{"compound": "AsCHf2", "space_group": "P63/mmc, hexagonal", "system": "(0001) plane strained biaxially by +2%", "method": "r2SCAN", "N(E) within ~0.2 eV of EF [states/eV per atom]": 0.402, "energy relative to the unstrained structure [meV atom⁻¹]": 12.44, "average in-plane normal stress (+ tensile, − compressive) [GPa]": 6.064}
{"compound": "Mn7Ni", "space_group": "Pmmm, orthorhombic", "method": "BEEF-vdW", "remark": "doubtful", "N(E) within ~0.2 eV of EF [states/eV per atom]": 1.408, "spin polarisation of the electronic states near the Fermi level [%]": 10.80, "largest atomic spin magnetic moment [μ_B]": 0.763}
{"compound": "Se2Ta", "space_group": "R-3m, rhombohedral", "system": "(0001) plane strained biaxially by +0.8%", "method": "LDA", "N(E) within ~0.2 eV of EF [states/eV per atom]": 0.594, "average electron speed at the Fermi level [10⁵ m/s]": 4.538}
{"compound": "Pt3Ag5", "space_group": "Cmmm", "method": "r2SCAN+rVV10", "remark": "doubtful", "N(E) within ~0.2 eV of EF [states/eV per atom]": 0.366}
{"compound": "MoNi2", "space_group": "P6/mmm", "method": "HSE06", "N(E) within ~0.2 eV of EF [states/eV per atom]": 0.511, "average electron speed at the Fermi level [10⁵ m/s]": 6.941}
{"compound": "Ag2Al3Pd", "space_group": "P3m1, trigonal", "method": "PBEsol", "remark": "doubtful", "N(E) within ~0.2 eV of EF [states/eV per atom]": 0.294}
{"compound": "NbWMn2", "space_group": "Fm-3m", "method": "HSE06", "N(E) within ~0.2 eV of EF [states/eV per atom]": 0.356, "average electron speed at the Fermi level [10⁵ m/s]": 5.341}
{"compound": "Au3Cd4", "space_group": "I4/mmm, tetragonal", "system": "with the lattice vectors of Au3Ag4", "method": "r2SCAN", "N(E) within ~0.2 eV of EF [states/eV per atom]": 0.241}
{"compound": "C2Mn4PSe", "space_group": "P-6m2, hexagonal", "method": "r2SCAN+rVV10", "N(E) within ~0.2 eV of EF [states/eV per atom]": 0.448, "spin polarisation of the electronic states near the Fermi level [%]": 8.73, "largest atomic spin magnetic moment [μ_B]": 3.059}
{"compound": "GeNi3", "space_group": "P63/mmc, hexagonal", "method": "MS-PBEl", "N(E) within ~0.2 eV of EF [states/eV per atom]": 0.725}
{"compound": "Al3Co4Nb", "space_group": "I4/mmm, tetragonal", "method": "PBEsol", "N(E) within ~0.2 eV of EF [states/eV per atom]": 0.415, "spin polarisation of the electronic states near the Fermi level [%]": 46.72, "largest atomic spin magnetic moment [μ_B]": 0.569, "magnetocrystalline anisotropy per atom (positive favours an easy axis over an easy plane) [meV atom⁻¹]": 0.020, "Ku [MJ/m³]": 0.264, "atomic orbital magnetic moment (most magnetic element) [μ_B]": 0.014}
{"compound": "Fe3MnNiPt", "space_group": "Pmm2, orthorhombic", "system": "external pressure of 5 GPa", "method": "HSE06", "N(E) within ~0.2 eV of EF [states/eV per atom]": 0.280, "spin polarisation of the electronic states near the Fermi level [%]": -29.92, "largest atomic spin magnetic moment [μ_B]": 3.672}
{"compound": "AsKRb2", "space_group": "P63/mmc, hexagonal", "system": "(0001) plane strained biaxially by +1%", "method": "PBEsol", "N(E) within ~0.2 eV of EF [states/eV per atom]": 0.665, "energy relative to the unstrained structure [meV atom⁻¹]": 0.709, "average in-plane normal stress (+ tensile, − compressive) [GPa]": 0.299}
{"compound": "Ru8W", "space_group": "I4/mmm, tetragonal", "method": "PBEsol", "N(E) within ~0.2 eV of EF [states/eV per atom]": 1.062, "Voigt–Reuss–Hill shear modulus [GPa]": 182.1, "VRH-averaged elastic modulus E [GPa]": 463.4, "single-crystal elastic constant C11 [GPa]": 622.4, "single-crystal elastic constant C12 [GPa]": 134.6, "single-crystal elastic constant C13 [GPa]": 259.9}
{"compound": "Ga6ScY", "space_group": "P4/mmm, tetragonal", "method": "N12", "N(E) within ~0.2 eV of EF [states/eV per atom]": 0.399}
{"compound": "Nb", "lab value": "Young's modulus = 103 GPa (wire), C11 = 247 GPa (single crystal, 300 K), C12 = 134.5 GPa (bcc, single crystal, 300 K, adiabatic), C44 = 28.73 GPa (bcc, single crystal, 300 K, adiabatic)", "method": "HSE06", "N(E) within ~0.2 eV of EF [states/eV per atom]": 1.257, "average electron speed at the Fermi level [10⁵ m/s]": 6.683, "VRH-averaged elastic modulus E [GPa]": 64.04, "single-crystal elastic constant C11 [GPa]": 258.2, "single-crystal elastic constant C12 [GPa]": 147.6, "single-crystal elastic constant C44 [GPa]": 10.74}